| formula | symmetry | method | result |
|---|---|---|---|
| Mn2Pd6Au | Fmmm | r²SCAN | magnetic moment 0.00 Bohr magnetons per atom |
| Ba3Ga2Al3 | P63/mmc | r²SCAN | Al quadrupolar coupling magnitude 3.16 MHz; highest Al NQR frequency 0.936 MHz |
| Y3ScSb4 | P2/c | r²SCAN+rVV10 | NN Sc–Sb separation 2.99 Å; NN Y–Sb separation 3.05 Å |
| Cu3Au12In | P4/mmm | r²SCAN | shortest Au–Au bond length 2.82 Å; NN Cu–Au separation 2.82 Å; NN Au–In separation 2.88 Å |
| TmRuGa3 | Pm-3m | r²SCAN | NN Ru–Ga separation 2.63 Å; shortest Ga–Ga bond length 2.68 Å; NN Tm–Ga separation 2.91 Å |
| ScPd2Sb | I4/mmm | r²SCAN | average interband ε₂ between 800 and 2500 nm 26 |
| Ca4BiS2 | Cmcm | r²SCAN+rVV10 | ⟨V_Bader⟩(Ca) 15.5 Å3; ⟨V_Bader⟩(Bi) 55.8 Å3; ⟨V_Bader⟩(S) 34.6 Å3 |
| MgIn6Sn5 | Cmmm | r²SCAN | 450 nm reflectance 88 %; 550 nm reflectance 88 %; 633 nm reflectance 88 %; 650 nm reflectance 87 % |